First-principles data

Calculations on the band of the torsion of OH bonded to Si (one mode per cell) at the reacting site after the step O-H* + O-Hf(OH)3* → (O)2Hf(OH)2* + H2O (earlier: HfCl4 binds at O-H and loses Cl as HCl, then H2O replaces the grafted group's Cl with OH, releasing HCl (three times)) on amorphous SiO2 with 4.1 OH per nm² (1.5 nm² cell) with r2SCAN+rVV10 (remark: not checked against measurements; one small patch, and a learned potential made the glass; the product may have lower forms) yield an infrared intensity (per cell, field normal to the surface) of 26 km/mol.